H/Si(001)-(2×1), band of the twist of GeH2 bonded to two Si (mixed with the wag of GeH2 bonded to two Si; 2 modes per cell) at the reacting site before the step H* + H* → H2(g) (with one atom from each of two neighbouring top atoms that aren't dimerised (GeH-H and GeH-H); each site atom also has an outer H), cell area 2.4 nm²
functional: r2SCAN+rVV10
remark: not checked against measurements; this method's intensities are noisy on Si and Ge, and weak ones by twofold or more
integrated IR absorption intensity per cell, polarised along the surface normal: 0.0 km/mol